Q: What does r2SCAN+rVV10 give for a perovskite cell of 8 CaTiO₃ units with co-substitution of 1 Ca by Ba and 1 Ti by Zr (single quasi-random supercell, zero stress) (remark: not checked against measurements; the perovskite cell's tilts and polarity may come from its cation order)?
A: The energy relative to 0.875 perovskite CaTiO3 + 0.125 perovskite BaZrO3 is 147.2 meV per formula unit.